Compound & Case & measured & Functional & Computed band gap [eV] \\
\hline
rocksalt SrS & - & band gap 4.1 eV (298 K) & vdW-DF & 2.8 \\
ZnRhMg & thin (001)-oriented layer, ~14 Å thick, indexed on the ordered crystal's axes & - & WC & 0.0 \\